At the transition-state theory on PBEsol level, a single W adatom on Ti(0001) under 1.5% of biaxial compression (remark: not checked against measurements; the program warned about an electronic state; functionals disagree on its spin) shows a hopping rate per path in the easiest direction at 25 °C of 5.9e+08 s⁻¹, a hopping rate per path in the easiest direction at 100 °C of 2.9e+09 s⁻¹, a hopping rate per path in the easiest direction at 250 °C of 1.7e+10 s⁻¹ and a hopping rate per path in the easiest direction at 400 °C of 4.7e+10 s⁻¹.

At the LAK with a full core hole on r2SCAN geometries level, the mean spectrum of 8 random O atoms in a-InGaO (In:Ga = 1:5) (pristine, quenched model 5, 1 eV broadening, energies calibrated against the measured ZnO peak) (remark: such values missed their lab check; a learned potential made the glass) shows an O K-edge absorption onset at a cross section of 0.25 Mb of 532.64 eV, an E_centroid (O K-edge XAS, 528–548 eV) of 538.80 eV, an energy position of peak 1 of 2 in the O K-edge X-ray absorption near-edge structure of 534.4 eV and a hν at the 2nd of 2 O K-edge absorption maxima of 537.8 eV.

According to DD-r2SCAN, the complex formed by an Y-on-Zr substitution and the O vacancy in HZO in Pc (O site, CN = 1 Hf + 2 Zr, ⟨d⟩ = 2.11 Å, M = 0 μB (q = +1) and 1 μB (q = 0)) (remark: such barriers missed their lab check, and real ones can be far lower) has an electron capture barrier E_b (classical, CCD, initial charge state q = +1) of 0.19 eV and an electron capture barrier from Marcus theory (initial charge state +1) of 0.17 eV.

At the HSE06 level, a Si dangling bond (backed by two Si and one Ge) with added F near the interface of nitrided SiO2 on Si0.75Ge0.25(110) strained to Si (d_int = 0.7 Å (in Si0.75Ge0.25, from interface #1)) (remark: one site in one model; shallow levels aren't counted; a lower structure may be missing) shows a charge state with the lowest formation energy at every Fermi level in the Si0.75Ge0.25 gap of 0.00 e.